* ordered Sc$_{0.25}$Ga$_{0.75}$N (Cm): GW (G0W0@r2SCAN) calculated direct band gap 3.61 eV, quasiparticle weight at the valence band maximum 0.77, QP weight at the CBM 0.82, calculated band-gap energy (incl. SOC) 3.50 eV, calculated smallest direct gap including spin–orbit coupling (SOC) 3.61 eV
* orthorhombic zirconium tungstate phosphate: r²SCAN calculated direct band gap 4.20 eV, calculated band-gap energy (incl. SOC) 4.17 eV
* Fr2AmCl8 (C2/m): r2SCAN+rVV10 calculated direct band gap 0.93 eV
* VI2Br (C2/m): HSE calculated direct band gap 1.45 eV, calculated band-gap energy (incl. SOC) 1.33 eV